{"compound": "hexagonal V₂AlC", "space_group": "P6₃/mmc", "system": "Cl in an interstitial position (Clᵢ), p(HCl) = p(H₂) = 1 bar, assuming no compound formation", "method": "r²SCAN+rVV10 on rescaled r²SCAN geometries", "remark": "not checked against measurements", "log10 of the chlorine solubility (atoms per host atom) at 100 °C": -60.8, "log10 of the chlorine solubility (atoms per host atom) at 400 °C": -36.3, "log10 of the chlorine solubility (atoms per host atom) at 800 °C": -24.9}
{"compound": "MoSi2", "space_group": "I4/mmm", "system": "interstitial Cl, under 1 bar each of HCl and H2, if no compound forms", "method": "r2SCAN meta-GGA", "remark": "not checked against measurements", "log10 of the chlorine solubility (atoms per host atom) at 100 °C": -129.8, "log10 of the chlorine solubility (atoms per host atom) at 400 °C": -74.0, "log10 of the chlorine solubility (atoms per host atom) at 800 °C": -48.0}
{"compound": "cubic W", "space_group": "Pm3̄n", "system": "Cl in an interstitial position (Clᵢ), at 1 bar Cl₂, assuming no compound formation", "method": "PBEsol on rescaled r²SCAN geometries", "remark": "not checked against measurements", "log10 of the chlorine solubility (atoms per host atom) at 100 °C": -82.6, "log10 of the chlorine solubility (atoms per host atom) at 400 °C": -48.1, "log10 of the chlorine solubility (atoms per host atom) at 800 °C": -32.1}
{"compound": "hexagonal WC", "space_group": "P6̄m2", "system": "Cl in an interstitial position (Clᵢ), Cl_C plus the kicked-out C atom, p_HCl = p_H₂ = 1 bar, competing compounds not considered", "method": "r2SCAN meta-GGA", "remark": "not checked against measurements; the small cell strains the interstitial, raising its energy", "log10 of the chlorine solubility (atoms per host atom) at 100 °C": -134.2, "log10 of the chlorine solubility (atoms per host atom) at 400 °C": -76.7, "log10 of the chlorine solubility (atoms per host atom) at 800 °C": -49.8}
{"compound": "cubic Ag", "space_group": "Fm3̄m", "system": "Cl trapped at a vacancy, vacancies in thermal equilibrium, Cl₂ partial pressure of 1 bar, neglecting compound formation", "method": "RPBE on rescaled r²SCAN geometries", "remark": "not checked against measurements", "log10 of the chlorine solubility (atoms per host atom) at 100 °C": -8.8, "log10 of the chlorine solubility (atoms per host atom) at 400 °C": -6.4, "log10 of the chlorine solubility (atoms per host atom) at 800 °C": -5.3}